Calculated properties

1. In<sub>2</sub>O<sub>3</sub> in the amorphous state, O atom (neighbours In at 2.09 Å (which has 5 O), In at 2.18 Å (6 O), In at 2.22 Å (6 O), In at 2.27 Å (6 O)), quenched structure 7, no defects: HSE06 ΔSCF on r²SCAN geometries (remark: not checked against measurements; a learned potential made the glass) core-level O 1s binding-energy shift (relative to its element's mean in the defect-free film) -0.04 eV
2. amorphous InGaZnO_x (In/Ga/Zn molar ratio 1/2/1), random atom, undefected: HSE06 ΔSCF on r²SCAN geometries (remark: not checked against measurements; a learned potential made the glass) core-level O 1s binding-energy shift (relative to its element's mean in the defect-free film, mean over the 7 sites where it's bonded to 2 In and 1 Ga) -0.37 eV, core-level O 1s binding-energy shift (relative to its element's mean in the defect-free film, mean over the 6 sites where it's bonded to 2 In, 1 Ga and 1 Zn) -0.18 eV, core-level O 1s binding-energy shift (relative to its element's mean in the defect-free film, mean over the 14 sites where it's bonded to 1 In and 2 Ga) 0.05 eV, core-level O 1s binding-energy shift (relative to its element's mean in the defect-free film, mean over the 4 sites where it's bonded to 1 In, 2 Ga and 1 Zn) 0.36 eV, core-level O 1s binding-energy shift (relative to its element's mean in the defect-free film, mean over the 8 sites where it's bonded to 1 In, 1 Ga and 1 Zn) -0.23 eV, core-level O 1s binding-energy shift (relative to its element's mean in the defect-free film, mean over the 4 sites where it's bonded to 1 In, 1 Ga and 2 Zn) -0.06 eV
3. m-HfO<sub>2</sub>, S<sub>O</sub>-Zr<sub>Hf</sub> pair, charge +2, on the O site with 3 Hf at 2.04 to 2.14 Å, atom: O with 1 S at 1.71 Å, 2 Hf at 2.15 to 2.24 Å and 1 Zr at 2.28 Å, 1.7 Å from the defect: HSE06 ΔSCF on r²SCAN geometries (remark: such values missed their lab check) core-level O 1s binding-energy shift (relative to the same site in the perfect crystal) 2.64 eV, core-level O 1s binding-energy shift (relative to the mean over O's sites in the perfect crystal) 2.39 eV
4. amorphous InGaZnO_x (In/Ga/Zn molar ratio 3/2/1), O atom (neighbours Ga at 1.89 Å (which has 4 O), In at 2.06 Å (5 O), In at 2.16 Å (6 O)), quenched structure 8, no defects: r²SCAN ΔSCF (remark: not checked against measurements; a learned potential made the glass) core-level O 1s binding-energy shift (relative to its element's mean in the defect-free film) 0.23 eV
5. hydroxylated hexagonal La<sub>2</sub>O<sub>3</sub>(0001) (10.0 OH/nm²), surface O atom (bonded to H and 2 La, and to Hf of the adsorbate; 0.1 Å below the adsorbate-free surface's top heavy atom) beside the adsorbed product of the step O-Hf(C5H5)(NMe2)2* + H2O → O-Hf(C5H5)(NMe2)(OH)* + HNMe2 (earlier: HfCp(NMe2)3 binds at O-H and loses NMe2 as HNMe2), θ = 0.83 nm⁻²: PBEsol ΔSCF on r²SCAN+rVV10 geometries (remark: its lab check passed, but had no case like this; one of several forms of this termination; the surface is metastable, as it has a lower form; the substrate's O line converged slowly; the product may have lower forms; a little less sure, as it converged slowly) core-level O 1s binding-energy shift (relative to the substrate's own line) 2.49 eV
6. hydroxylated anatase TiO<sub>2</sub>(001) slab with 4.7 terminally bound OH per nm² of surface, O atom (in C3H9O3Ti; bonded to C and Ti; one of 2 alike) of the adsorbed product of the step O-H* + Ti(OMe)4 → O-Ti(OMe)3* + MeOH, θ = 0.78 nm⁻²: HSE06 ΔSCF on r²SCAN+rVV10 geometries (remark: not checked against measurements; the real surface's full reconstruction is left out; the product may have lower forms) core-level O 1s binding-energy shift (relative to O bonded to C and Ti in gaseous Ti(OMe)4) 0.14 eV
7. Si(100)-(2×1) with every dimer capped by one OH and one H, the OH groups aligned on one side of the row, O atom (in a molecule with no bond to the surface; bonded to C; accepting 2 H bonds from O) of intact adsorbed acetone, θ = 0.85 nm⁻²: PBEsol ΔSCF on r²SCAN+rVV10 geometries (remark: not checked against measurements; the surface is metastable, as it has a lower form; at best metastable, as a reacted form is lower; less sure, as electrons probably drifted into a level that the hole pulls down; a charge-transfer final state, so the main line may lie higher) core-level O 1s binding-energy shift (relative to O bonded to C in gaseous acetone) -0.71 eV
8. bare (0001)-oriented β-Si<sub>3</sub>N<sub>4</sub> surface, O atom (in C4H10AlO; bonded to C and Al, and to Si of the surface) of the adsorbed product of the step AlMe2(OiPr) → AlMe(OiPr)* + Me*, θ = 0.67 nm⁻²: HSE06 ΔSCF on r²SCAN+rVV10 geometries (remark: not checked against measurements; the surface is metastable, as it has a lower form; the product may have lower forms) core-level O 1s binding-energy shift (relative to O bonded to C and Al in gaseous AlMe2(OiPr)) 1.59 eV
9. α-Al<sub>2</sub>O<sub>3</sub> [R-3c], Ca<sub>Al</sub>-Y<sub>Al</sub> pair, charge -1, atom: O with 2 Al at 1.79 to 1.90 Å, 1 Y at 2.04 Å and 1 Ca at 2.23 Å, 2.0 Å from the defect: PBEsol ΔSCF on r²SCAN geometries (remark: such values missed their lab check) core-level O 1s binding-energy shift (relative to the perfect crystal) -1.39 eV
10. a-GaZnO (Ga:Zn = 2:1), O atom (neighbours Ga at 1.86 Å (which has 4 O), Zn at 1.98 Å (4 O), Zn at 2.00 Å (5 O)), quenched structure 3, no defects: HSE06 ΔSCF on r²SCAN geometries (remark: not checked against measurements; a learned potential made the glass) core-level O 1s binding-energy shift (relative to its element's mean in the defect-free film) -0.84 eV
11. amorphous In-Ga-Zn oxide (In:Ga:Zn = 2:3:1), O atom (of a hydroxyl; neighbours In at 2.20 Å (which has 6 O), In at 2.24 Å (5 O), In at 2.26 Å (5 O); H at 0.980 Å; 0.98 Å from the defect) at interstitial H (charge +1; as a hydroxyl; nearest metals Zn at 2.5 Å, Ga at 2.6 Å, In at 2.6 Å, In at 2.7 Å and In at 2.7 Å): HSE06 ΔSCF on r²SCAN geometries (remark: a learned potential made the glass; without the cell's charged background, about 0.2 eV higher per unit of positive charge) core-level O 1s binding-energy shift (relative to its element's mean in the defect-free film) 1.42 eV
12. α-cristobalite SiO<sub>2</sub>(101) with OSiMe3 and OH coverages of 2.4 and 2.4 nm⁻², O atom (in a molecule with no bond to the surface; bonded to C; accepting an H bond from O) of intact adsorbed butanal, θ = 0.61 nm⁻²: HSE06 ΔSCF on r²SCAN+rVV10 geometries (remark: not checked against measurements; one of several forms of this termination; at best metastable, as a reacted form is lower; less sure, as electrons probably drifted into a level that the hole pulls down) core-level O 1s binding-energy shift (relative to O bonded to C in gaseous butanal) -0.72 eV
13. wurtzite BeO [P6<sub>3</sub>mc], B<sub>Be</sub>-H<sub>i</sub> pair, charge 0, atom: O with 3 Be at 1.57 Å, 2.4 Å from the defect: HSE06 ΔSCF on r²SCAN geometries (remark: such values missed their lab check) core-level O 1s binding-energy shift (relative to the perfect crystal) -1.43 eV
14. rutile GeO<sub>2</sub>, Ga<sub>Ge</sub>-V<sub>O</sub> pair, charge -1, atom: O with 2 Ge at 1.86 to 1.87 Å and 1 Ga at 1.91 Å, 1.9 Å from the defect: r²SCAN ΔSCF (remark: such values missed their lab check) core-level O 1s binding-energy shift (relative to the perfect crystal) -0.59 eV, initial-state part of the O 1s shift (relative to the perfect crystal) -0.56 eV, final-state (screening) part of the O 1s shift (relative to the perfect crystal) -0.03 eV
15. Al<sub>2</sub>O<sub>3</sub> on InGaZnO<sub>4</sub> (both amorphous), O atom (bonded to 2 Al at 1.77 to 1.79 Å and 1 In at 2.01 Å; bonded to the added In; 0.7 Å into the amorphous Al2O3 from the interface) at In on Al's site (charge 0; 1.4 Å into the amorphous Al2O3 from the interface) in a stack: HSE06 ΔSCF (remark: atoms' shifts narrowly missed their lab check; one small model of the interface; includes a wider rearrangement of the stack; atoms move off their sites) core-level O 1s binding-energy shift (relative to the mean line inside the amorphous Al2O3 without the defect) 0.09 eV
16. Cu2O [Pn-3m], Zn on Cu's site next to a vacancy of O, charge +1, atom: O with 3 Cu at 1.86 to 1.87 Å and 1 Zn at 1.93 Å, 1.9 Å from the defect: HSE06 ΔSCF on r²SCAN geometries (remark: such values missed their lab check) core-level O 1s binding-energy shift (relative to the perfect crystal) 0.55 eV
17. amorphous Al2O3 on amorphous InGa3Zn2O8, O atom (bonded to 2 Al at 1.77 to 1.78 Å and 1 Ga at 1.83 Å; 2.4 Å from the defect's centre; 0.2 Å into the amorphous Al2O3 from the interface) at an O vacancy (charge 0; 1.9 Å into the amorphous Al2O3 from the interface) in a stack: r²SCAN ΔSCF on HSE06 geometries (remark: atoms' shifts narrowly missed their lab check; one small model of the interface) core-level O 1s binding-energy shift (relative to the same atom without the defect) 0.25 eV
18. wurtzite AlN, O<sub>N</sub>-Sc<sub>Al</sub> pair, charge -1, atom: O with 3 Al at 1.77 to 1.95 Å and 1 Sc at 2.08 Å, part of the defect: HSE06 ΔSCF on r²SCAN geometries (remark: such values missed their lab check) core-level O 1s binding-energy shift (relative to O on N's site at charge +1) -3.00 eV
19. 4H-SiC(1-100)/SiO<sub>2</sub> interface structure, O atom (bonded to 2 Si at 1.63 to 1.65 Å with an angle of 124°; 3.1 Å from the defect's centre; 0.3 Å into the amorphous SiO2 from the interface) at interstitial H (charge -1; 1.2 Å into the amorphous SiO2 from the interface) in a stack: r²SCAN ΔSCF on HSE06 geometries (remark: atoms' shifts narrowly missed their lab check; one small model of the interface; its carriers may lie in a trap of the stack's own; atoms move off their sites; the H stays a proton, with its electrons on the stack's own atoms) core-level O 1s binding-energy shift (relative to the same atom without the defect) -0.35 eV
20. amorphous In-Ga-Zn oxide (In:Ga:Zn = 4:1:1), O atom (neighbours In at 2.05 Å (which has 5 O), In at 2.10 Å (6 O), In at 2.11 Å (5 O); 2.69 Å from the defect) at interstitial H (charge -1; as H on metal; nearest metals In at 1.8 Å, In at 2.1 Å, Zn at 3.0 Å, In at 3.1 Å and In at 3.4 Å): HSE06 ΔSCF on r²SCAN geometries (remark: not checked against measurements; a learned potential made the glass; usually not the lowest form at this charge; without the cell's charged background, about 0.2 eV higher per unit of positive charge) core-level O 1s binding-energy shift (relative to its element's mean in the defect-free film) -0.26 eV
21. Ru(0001)/amorphous SiO<sub>2</sub>/Ru(0001) with an excess of 1.1 O atoms nm⁻², O atom (bonded to 1 Si at 1.60 Å and 1 Ti at 1.82 Å with an angle of 155°; bonded to the added Ti; 3.8 Å into the amorphous SiO2 from the electrode's outer plane) at Ti on Si's site (2.6 Å into the amorphous SiO2 from the electrode's outer plane) in a stack: r²SCAN ΔSCF (remark: atoms' shifts narrowly missed their lab check; one small model of the interface; the shift's zero is unsure by a few tenths of an eV) core-level O 1s binding-energy shift (relative to the mean line 3 to 5.5 Å from the metal in the amorphous SiO2 without the defect) -1.48 eV
22. low-density a-InGaZnO<sub>4</sub> model with ρ = 4.75 g·cm⁻³, O atom (neighbours Zn at 1.96 Å (which has 4 O), In at 2.28 Å (5 O), In at 2.30 Å (6 O), In at 2.31 Å (3 O); 3.04 Å from the defect) at an O vacancy with one H 3.0 Å away (charge -1; as H on metal; the missing O was bonded to 2 In and 1 Zn; the metals nearest to the vacant site are In at 1.4 Å, In at 2.4 Å, Zn at 2.6 Å, Ga at 3.1 Å and In at 3.7 Å): LAK ΔSCF on r²SCAN geometries (remark: not checked against measurements; a learned potential made the glass; metals trap two of the electrons, and in HSE06 such forms are almost never as stable as charge +1; without the cell's charged background, about 0.2 eV higher per unit of positive charge) core-level O 1s binding-energy shift (relative to its element's mean in the defect-free film) -0.86 eV
23. amorphous SiO<sub>2</sub> film with TiN(001) top and bottom electrodes and 1.7 × 10¹⁴ cm⁻² of extra oxygen, O atom (bonded to 2 Si at 1.64 to 1.76 Å and 1 Ti at 2.17 Å; 3.0 Å from the defect's centre; 2.1 Å into the amorphous SiO2 from the electrode's outer plane) at H on O's site (2.0 Å into the amorphous SiO2 from the electrode's outer plane) in a stack: LAK ΔSCF on r²SCAN geometries (remark: atoms' shifts narrowly missed their lab check; one small model of the interface) core-level O 1s binding-energy shift (relative to the same atom without the defect) -0.81 eV
24. amorphous In-Zn oxide (In:Zn = 2:1), O atom (neighbours In at 2.16 Å (which has 4 O), In at 2.18 Å (5 O), In at 2.21 Å (6 O), In at 2.21 Å (6 O); 2.53 Å from the defect) at an O vacancy holding one H (charge -1; as H on metal; the missing O was bonded to 3 In; nearest metals In at 1.7 Å, In at 2.3 Å, In at 2.5 Å, In at 3.0 Å and In at 3.0 Å): LAK ΔSCF on r²SCAN geometries (remark: not checked against measurements; a learned potential made the glass; the structure isn't a minimum in HSE06; it may ionize in a larger cell; metals trap two of the electrons, and in HSE06 such forms are almost never as stable as charge +1; without the cell's charged background, about 0.2 eV higher per unit of positive charge) core-level O 1s binding-energy shift (relative to its element's mean in the defect-free film) 0.12 eV
25. Si(110)/SiO<sub>2</sub>/HfO<sub>2</sub> stack, O atom (bonded to 1 Si at 1.62 Å and 1 Hf at 1.95 Å with an angle of 144°; 4.9 Å from the defect's centre; 2.0 Å into the amorphous SiO2 from the SiO2/HfO2 interface nearest the channel's upper face) at an O vacancy (charge 0; 0.6 Å into the amorphous SiO2 from the SiO2/HfO2 interface nearest the channel's upper face) in a stack: PBEsol ΔSCF on HSE06 geometries (remark: atoms' shifts narrowly missed their lab check; one small model of the interface) core-level O 1s binding-energy shift (relative to the mean line inside the amorphous SiO2 on the channel's upper face without the defect) -1.06 eV, initial-state part of the O 1s shift (relative to the mean line inside the amorphous SiO2 on the channel's upper face without the defect) -0.43 eV, final-state (screening) part of the O 1s shift (relative to the mean line inside the amorphous SiO2 on the channel's upper face without the defect) -0.63 eV
26. amorphous HfO2 on amorphous In3GaZn2O8, O atom (bonded to 1 H at 0.99 Å, 1 Zn at 2.17 Å, 1 In at 2.18 Å and 1 Hf at 2.28 Å; bonded to the added H; 0.5 Å into the amorphous In3GaZn2O8 from the interface) at an O vacancy with added 2 H (charge +2; 0.4 Å into the amorphous In3GaZn2O8 from the interface) in a stack: r²SCAN ΔSCF on HSE06 geometries (remark: atoms' shifts narrowly missed their lab check; one small model of the interface) core-level O 1s binding-energy shift (relative to the same atom without the defect) 2.32 eV
27. amorphous InGaZnO_x (In/Ga/Zn molar ratio 2/1/2), O atom (neighbours Ga at 1.93 Å (which has 4 O), Ga at 1.95 Å (3 O), Zn at 2.01 Å (4 O), In at 2.55 Å (6 O); 3.16 Å from the defect) at interstitial H (charge -1; as H on metal; nearest metals Ga at 1.6 Å, Ga at 1.9 Å, Zn at 3.1 Å, In at 3.1 Å and Ga at 3.4 Å): r²SCAN ΔSCF (remark: not checked against measurements; a learned potential made the glass; usually not the lowest form at this charge; includes a lasting rearrangement of the glass; without the cell's charged background, about 0.2 eV higher per unit of positive charge) core-level O 1s binding-energy shift (relative to its element's mean in the defect-free film) 0.86 eV
28. a-InGaO (In:Ga = 3:1), O atom (neighbours In at 2.05 Å (which has 4 O), In at 2.12 Å (6 O), In at 2.15 Å (6 O); 2.65 Å from the defect) at interstitial H (charge -1; as H on metal; nearest metals In at 2.0 Å, In at 2.1 Å, In at 2.1 Å, In at 2.4 Å and In at 4.0 Å): LAK ΔSCF on r²SCAN geometries (remark: not checked against measurements; a learned potential made the glass; usually not the lowest form at this charge; without the cell's charged background, about 0.2 eV higher per unit of positive charge) core-level O 1s binding-energy shift (relative to its element's mean in the defect-free film) -0.13 eV
29. amorphous In-Ga-Zn oxide (In:Ga:Zn = 5:1:6), O atom (neighbours Ga at 1.87 Å (which has 4 O), Zn at 2.01 Å (4 O), Zn at 2.01 Å (3 O), Zn at 2.02 Å (4 O); 2.73 Å from the defect) at interstitial H (charge -1; as H on metal; nearest metals Zn at 1.6 Å, In at 2.6 Å, Zn at 2.7 Å, Ga at 3.1 Å and Zn at 3.1 Å): LAK ΔSCF on r²SCAN geometries (remark: not checked against measurements; a learned potential made the glass; usually not the lowest form at this charge; includes a lasting rearrangement of the glass; without the cell's charged background, about 0.2 eV higher per unit of positive charge) core-level O 1s binding-energy shift (relative to its element's mean in the defect-free film) 0.65 eV
30. amorphous Hf0.5Zr0.5O2 on amorphous SiO2, O atom (bonded to 3 Zr at 2.02 to 2.12 Å; 2.8 Å from the defect's centre; 5.6 Å into the amorphous Hf0.5Zr0.5O2 from the interface) at interstitial H (charge -1; 3.0 Å into the amorphous Hf0.5Zr0.5O2 from the interface) in a stack: HSE06 ΔSCF (remark: atoms' shifts narrowly missed their lab check; one small model of the interface) core-level O 1s binding-energy shift (relative to the same atom without the defect) -0.17 eV
31. a-InGaO (In:Ga = 1:1), hydroxyl's O at interstitial H (charge -1; with two electrons trapped on metals): HSE06 ΔSCF on r²SCAN geometries (remark: a learned potential made the glass; without the cell's charged background, about 0.2 eV higher per unit of positive charge; some sites may ionize in a larger cell; some sites aren't minima in HSE06; most sites include a lasting rearrangement of the glass; most sites are probably less stable than at charge +1) core-level O 1s binding-energy shift (relative to its element's mean in the defect-free film, mean over the 7 sites where it's bonded to 1 In and 1 Ga) 0.88 eV
32. hydroxylated rutile SnO2(110), with 4.7 terminal OH and 4.7 bridging OH per nm², O atom (in C2H8NOSn; bonded to H and Sn) of the adsorbed product of the step (O)2Sn(NMe2)2* + H2O → (O)2Sn(NMe2)(OH)* + HNMe2 (earlier: Sn(NMe2)4 binds at O-H and loses NMe2 as HNMe2, then the grafted group loses NMe2 as HNMe2 to another O-H), coverage 0.78 per nm²: HSE06 ΔSCF on r²SCAN+rVV10 geometries (remark: not checked against measurements; one NMe2 had taken a further hydrogen beforehand, which the equation doesn't show; the product may have lower forms) core-level O 1s binding-energy shift (relative to O bonded to 2 H in gaseous H2O) -2.85 eV